First-principles data

crystal, symmetry, theory, result
monoclinic TaNb3V, C2/m, r²SCAN, absolute local spin moment on V including SOC 1.60 μB
triclinic Fe3Rh2Ir6, P-1, r²SCAN, absolute local spin moment on Fe including SOC 3.17 μB